Simulation summary

a free-standing (010) film of 6 cation layers cut from polar orthorhombic (Pca21) HfO2, polar axis c, with 1 × (O replaced by 2 F) on each face per 26 Å² cell by LDA on r²SCAN+rVV10 geometries (remark: not checked against measurements; the bare film is only metastable) => energy change from the bare film (per O replaced by 2 F, taking up HF and giving off H2O, negative if favorable) -2.664 eV
a free-standing (101) film of 8 cation layers cut from polar orthorhombic (Pca21) Hf0.5Zr0.5O2, polar axis c, Hf and Zr in alternate planes, with 1 × (O replaced by N on the positive face and H⁺ added on the negative face) per 37 Å² cell by r²SCAN+rVV10 (remark: not checked against measurements; the bare film is only metastable) => energy change from the bare film (per pair of charges put on the faces, taking up NH3 and giving off H2O, negative if favorable) 0.192 eV
freestanding (101)-oriented ZrO2 thin film 8 cation layers thick, cut from the ferroelectric orthorhombic Pca2_1 phase, 2 adsorbed H2O per face in a 37 Å² cell, negative face given 1 H⁺ taken from the positive face, polar direction c by r²SCAN+rVV10 (remark: not checked against measurements; the bare film is only metastable) => energy change from the bare film (per cell, taking up H2O, negative if favorable) -8.361 eV